Calculated properties

Sb4SeSTe4, sheet / HSE06 (remark: doubtful: it includes the strain energy of another functional's geometry) / energy of mixing from Sb2SeTe2 and Sb2STe2 as such sheets -0.781 meV/atom